DFT results

binary-encounter-Bethe (BEB) theory on Hartree-Fock orbitals with an ωB97M-V threshold predicts that gaseous Cu(thd) (name: (2,2,6,6-tetramethyl-3,5-heptanedionato)copper) (remark: not checked against measurements; its ionization threshold is unsure; Hartree-Fock's electronic state may differ from DFT's) has an electron-impact total ionization cross section (TICS) at 50 eV of 26.7 Å², an electron-impact total ionization cross section (TICS) at 70 eV of 29.6 Å², an electron-impact total ionization cross section (TICS) at 100 eV of 30.1 Å², an electron-impact total ionization cross section (TICS) at 200 eV of 25.6 Å², an electron-impact total ionization cross section (TICS) at 500 eV of 16.0 Å² and an electron-impact total ionization cross section (TICS) at 1000 eV of 9.97 Å². binary-encounter-Bethe (BEB) theory on Hartree-Fock orbitals with an ωB97M-V threshold gives gaseous Rh(EtCp) (name: (ethylcyclopentadienyl)rhodium) (remark: not checked against measurements; Hartree-Fock's electronic state may differ from DFT's) an electron-impact total ionization cross section (TICS) at 50 eV of 21.5 Å², an electron-impact total ionization cross section (TICS) at 70 eV of 22.6 Å², an electron-impact total ionization cross section (TICS) at 100 eV of 22.0 Å², an electron-impact total ionization cross section (TICS) at 200 eV of 17.5 Å², an electron-impact total ionization cross section (TICS) at 500 eV of 10.4 Å² and an electron-impact total ionization cross section (TICS) at 1000 eV of 6.30 Å². binary-encounter-Bethe (BEB) theory on Hartree-Fock orbitals with an ωB97M-V threshold gives gaseous GaH(NH3) (name: amminehydridogallium) (remark: not checked against measurements) an electron-impact total ionization cross section (TICS) at 50 eV of 7.33 Å², an electron-impact total ionization cross section (TICS) at 70 eV of 7.44 Å², an electron-impact total ionization cross section (TICS) at 100 eV of 7.05 Å², an electron-impact total ionization cross section (TICS) at 200 eV of 5.54 Å², an electron-impact total ionization cross section (TICS) at 500 eV of 3.37 Å² and an electron-impact total ionization cross section (TICS) at 1000 eV of 2.12 Å². binary-encounter-Bethe (BEB) theory on Hartree-Fock orbitals with an ωB97M-V threshold gives gaseous Re(OH) (name: hydroxorhenium) (remark: not checked against measurements; Hartree-Fock's electronic state may differ from DFT's) an electron-impact total ionization cross section (TICS) at 50 eV of 6.88 Å², an electron-impact total ionization cross section (TICS) at 70 eV of 7.13 Å², an electron-impact total ionization cross section (TICS) at 100 eV of 6.92 Å², an electron-impact total ionization cross section (TICS) at 200 eV of 5.58 Å², an electron-impact total ionization cross section (TICS) at 500 eV of 3.35 Å² and an electron-impact total ionization cross section (TICS) at 1000 eV of 2.06 Å². binary-encounter-Bethe (BEB) theory on Hartree-Fock orbitals with an ωB97M-V threshold gives gaseous Ge(NMe2)4 (name: tetrakis(dimethylamino)germane) (remark: not checked against measurements) an electron-impact total ionization cross section (TICS) at 50 eV of 31.9 Å², an electron-impact total ionization cross section (TICS) at 70 eV of 34.1 Å², an electron-impact total ionization cross section (TICS) at 100 eV of 33.3 Å², an electron-impact total ionization cross section (TICS) at 200 eV of 26.5 Å², an electron-impact total ionization cross section (TICS) at 500 eV of 15.6 Å² and an electron-impact total ionization cross section (TICS) at 1000 eV of 9.42 Å². binary-encounter-Bethe (BEB) theory on Hartree-Fock orbitals with an ωB97M-V threshold predicts that gaseous NbO(OH) (name: hydroxooxoniobium) (remark: not checked against measurements; Hartree-Fock's electronic state may differ from DFT's) has an electron-impact total ionization cross section (TICS) at 50 eV of 7.23 Å², an electron-impact total ionization cross section (TICS) at 70 eV of 7.77 Å², an electron-impact total ionization cross section (TICS) at 100 eV of 7.75 Å², an electron-impact total ionization cross section (TICS) at 200 eV of 6.45 Å², an electron-impact total ionization cross section (TICS) at 500 eV of 3.95 Å² and an electron-impact total ionization cross section (TICS) at 1000 eV of 2.44 Å². binary-encounter-Bethe (BEB) theory on Hartree-Fock orbitals with an ωB97M-V threshold predicts that gaseous ZrI2 (name: zirconium diiodide) (remark: not checked against measurements; Hartree-Fock's electronic state may differ from DFT's) has an electron-impact total ionization cross section (TICS) at 50 eV of 15.6 Å², an electron-impact total ionization cross section (TICS) at 70 eV of 15.3 Å², an electron-impact total ionization cross section (TICS) at 100 eV of 13.9 Å², an electron-impact total ionization cross section (TICS) at 200 eV of 10.2 Å², an electron-impact total ionization cross section (TICS) at 500 eV of 5.61 Å² and an electron-impact total ionization cross section (TICS) at 1000 eV of 3.31 Å². binary-encounter-Bethe (BEB) theory on Hartree-Fock orbitals with an ωB97M-V threshold gives gaseous AlH2(OH2) (name: aquadihydridoaluminium) (remark: not checked against measurements) an electron-impact total ionization cross section (TICS) at 50 eV of 7.05 Å², an electron-impact total ionization cross section (TICS) at 70 eV of 6.96 Å², an electron-impact total ionization cross section (TICS) at 100 eV of 6.43 Å², an electron-impact total ionization cross section (TICS) at 200 eV of 4.80 Å², an electron-impact total ionization cross section (TICS) at 500 eV of 2.72 Å² and an electron-impact total ionization cross section (TICS) at 1000 eV of 1.63 Å². binary-encounter-Bethe (BEB) theory on Hartree-Fock orbitals with an ωB97M-V threshold predicts that gaseous Si(NsBu2) (name: (di-sec-butylamido)silicon) (remark: not checked against measurements) has an electron-impact total ionization cross section (TICS) at 50 eV of 25.4 Å², an electron-impact total ionization cross section (TICS) at 70 eV of 26.7 Å², an electron-impact total ionization cross section (TICS) at 100 eV of 25.8 Å², an electron-impact total ionization cross section (TICS) at 200 eV of 20.1 Å², an electron-impact total ionization cross section (TICS) at 500 eV of 11.7 Å² and an electron-impact total ionization cross section (TICS) at 1000 eV of 7.05 Å². binary-encounter-Bethe (BEB) theory on Hartree-Fock orbitals with an ωB97M-V threshold gives gaseous Mo(EtCp)2 (name: bis(ethylcyclopentadienyl)molybdenum) (remark: not checked against measurements; Hartree-Fock's electronic state may differ from DFT's) an electron-impact total ionization cross section (TICS) at 50 eV of 35.9 Å², an electron-impact total ionization cross section (TICS) at 70 eV of 37.8 Å², an electron-impact total ionization cross section (TICS) at 100 eV of 36.6 Å², an electron-impact total ionization cross section (TICS) at 200 eV of 28.9 Å², an electron-impact total ionization cross section (TICS) at 500 eV of 16.9 Å² and an electron-impact total ionization cross section (TICS) at 1000 eV of 10.2 Å². binary-encounter-Bethe (BEB) theory on Hartree-Fock orbitals with an ωB97M-V threshold gives gaseous Te(NMe2) (name: (dimethylamido)tellurium) (remark: not checked against measurements; its ionization threshold is unsure) an electron-impact total ionization cross section (TICS) at 50 eV of 12.7 Å², an electron-impact total ionization cross section (TICS) at 70 eV of 13.0 Å², an electron-impact total ionization cross section (TICS) at 100 eV of 12.3 Å², an electron-impact total ionization cross section (TICS) at 200 eV of 9.36 Å², an electron-impact total ionization cross section (TICS) at 500 eV of 5.33 Å² and an electron-impact total ionization cross section (TICS) at 1000 eV of 3.19 Å². binary-encounter-Bethe (BEB) theory on Hartree-Fock orbitals with an ωB97M-V threshold gives gaseous ZrF(NMe2) (name: (dimethylamido)fluorozirconium) (remark: not checked against measurements; Hartree-Fock's electronic state may differ from DFT's; a ground state's spin is unsure) an electron-impact total ionization cross section (TICS) at 50 eV of 12.6 Å², an electron-impact total ionization cross section (TICS) at 70 eV of 13.3 Å², an electron-impact total ionization cross section (TICS) at 100 eV of 13.1 Å², an electron-impact total ionization cross section (TICS) at 200 eV of 10.5 Å², an electron-impact total ionization cross section (TICS) at 500 eV of 6.30 Å² and an electron-impact total ionization cross section (TICS) at 1000 eV of 3.85 Å². binary-encounter-Bethe (BEB) theory on Hartree-Fock orbitals with an ωB97M-V threshold gives gaseous Ag(PMe3) (name: (trimethylphosphine)silver) (remark: not checked against measurements; Hartree-Fock's electronic state may differ from DFT's) an electron-impact total ionization cross section (TICS) at 50 eV of 16.8 Å², an electron-impact total ionization cross section (TICS) at 70 eV of 17.5 Å², an electron-impact total ionization cross section (TICS) at 100 eV of 16.9 Å², an electron-impact total ionization cross section (TICS) at 200 eV of 13.4 Å², an electron-impact total ionization cross section (TICS) at 500 eV of 7.97 Å² and an electron-impact total ionization cross section (TICS) at 1000 eV of 4.86 Å². binary-encounter-Bethe (BEB) theory on Hartree-Fock orbitals with an ωB97M-V threshold gives gaseous WCl(NH2) (name: amidochlorotungsten) (remark: not checked against measurements; Hartree-Fock's electronic state may differ from DFT's; a ground state's spin is unsure) an electron-impact total ionization cross section (TICS) at 50 eV of 10.9 Å², an electron-impact total ionization cross section (TICS) at 70 eV of 11.3 Å², an electron-impact total ionization cross section (TICS) at 100 eV of 10.8 Å², an electron-impact total ionization cross section (TICS) at 200 eV of 8.48 Å², an electron-impact total ionization cross section (TICS) at 500 eV of 4.94 Å² and an electron-impact total ionization cross section (TICS) at 1000 eV of 2.98 Å². binary-encounter-Bethe (BEB) theory on Hartree-Fock orbitals with an ωB97M-V threshold gives gaseous CrCp2 (name: bis(cyclopentadienyl)chromium) (remark: not checked against measurements; Hartree-Fock's electronic state may differ from DFT's) an electron-impact total ionization cross section (TICS) at 50 eV of 23.5 Å², an electron-impact total ionization cross section (TICS) at 70 eV of 25.0 Å², an electron-impact total ionization cross section (TICS) at 100 eV of 24.5 Å², an electron-impact total ionization cross section (TICS) at 200 eV of 19.7 Å², an electron-impact total ionization cross section (TICS) at 500 eV of 11.8 Å² and an electron-impact total ionization cross section (TICS) at 1000 eV of 7.18 Å². binary-encounter-Bethe (BEB) theory on Hartree-Fock orbitals with an ωB97M-V threshold predicts that gaseous W(C6H6)(CO)2 (name: (benzene)dicarbonyltungsten) (remark: not checked against measurements; Hartree-Fock's electronic state may differ from DFT's) has an electron-impact total ionization cross section (TICS) at 50 eV of 23.2 Å², an electron-impact total ionization cross section (TICS) at 70 eV of 24.5 Å², an electron-impact total ionization cross section (TICS) at 100 eV of 23.9 Å², an electron-impact total ionization cross section (TICS) at 200 eV of 19.2 Å², an electron-impact total ionization cross section (TICS) at 500 eV of 11.4 Å² and an electron-impact total ionization cross section (TICS) at 1000 eV of 6.93 Å².